Simulation summary

According to PW6B95-D3(BJ)//ωB97X-D3(BJ), the Ir(PF3)4 + HCl abstraction channel of the gas-phase Cl + IrH(PF3)4 reaction (remark: the same calculation in ωB97M-V missed its lab check on transition metals' reaction enthalpies; strong spin-orbit coupling is left out) has a reaction enthalpy ΔHr (298 K) of -93.2 kJ/mol.

At the r2SCAN meta-GGA level, a molybdenum dopant on a tantalum site in Ta4N3 (I4/mmm, No. 139) (defect rock-salt structure with ordered vacancies, lowest of the crystallographically distinct sites) (remark: not checked against measurements; the ideal crystal is unstable in this method) shows a defect formation energy of dissolved Mo, chemical potentials fixed by bulk Mo and bulk Ta of 1.13 eV.

At the r²SCAN+rVV10 level, the reaction Mg-O + NH3 → Mg-NH2 + H-O of one molecule with one Mg-O bond in amorphous MgSiO3 network (attack at Mg in 6-fold O coordination, breaking a typical 2.19 Å bond to O, which has 1 Si and 3 Mg nearest neighbors and bond angles of 90°, 90° and 99° with that bond) (remark: not checked against measurements; a learned potential made the glass; other bonds change too; the search is unsure in glasses with a metal) shows an energy of the pre-reaction complex relative to the gas-phase molecule and the bare glass of -0.98 eV.

At the rev-vdW-DF2 with HSE06 band edges level, interstitial Ru in MgZnSe2 (P-4m2) (an ordered alloy, with the pure elements as reservoirs) (remark: a lower state may be missing; not checked against measurements) shows a defect formation energy E^f for a mid-gap Fermi level of 3.41 eV and a preferred defect charge q with the electron chemical potential at mid-gap of 1 e.

At the HISS level, a pair made of a germanium dopant on a silicon site and a silicon vacancy defect in 4H-carborundum (P6_3mc, No. 186) (both defects at cubic (k) sites of the Si sublattice, net magnetic moment 2 μB when the charge is -2 and 1 μB when it is -3) (remark: the spin is unsure; the pair isn't bound at some charges; such values missed their lab check) shows a classical (Franck-Condon) emission energy for radiative electron capture at charge -2 of 0.19 eV, an E_opt (vertical), electron photoionization to the conduction band from charge -3 of 1.07 eV, a vertical emission energy for radiative capture of a hole by the defect in charge state -3 of 2.61 eV and a vertical excitation energy from the VBM to the defect level, initial charge state -2 of 3.49 eV.

At the r²SCAN+rVV10 level, a gain peak (mostly the free N-H stretch of weakly hydrogen-bonded NH2 bonded to Hf and Si) in the infrared difference spectrum (after less before, reacting groups only, field normal to the surface, 20 cm-1 line width) of the step N-H* + HfCl4 → N-HfCl3* + HCl on (101)-oriented alpha-cristobalite SiO2 with 4.9 surface NH2 sites per nm² (simulation cell of 1.6 nm²) (remark: such values missed their lab check in r2SCAN+rVV10; one of several forms of this termination; the product may have lower forms) shows a vibrational frequency in the harmonic approximation of 3520 cm⁻¹.

At the r²SCAN+rVV10//rev-vdW-DF2 level, CHCCHCHCHC adsorbed on N/Ti-terminated TiN(100) (remark: the same calculation in rev-vdW-DF2 missed its lab check) shows an E_f (vs. CH4(g), H2(g)) of 10.01 eV.

According to RPBE//rev-vdW-DF2, the decomposition of Si3H8* to SiH3SiHSiH3* + H* over silicon-terminated NbSi2(10-12) with preadsorbed bromine (6.5 atoms/nm²) (A = 1.53 nm²) (remark: not checked against measurements; the surface itself rearranges; an adsorbed state may be short-lived; the layer rearranges into a higher form than its reference, and a lower one may exist) has a ΔrE for separately adsorbed species of 0.91 eV.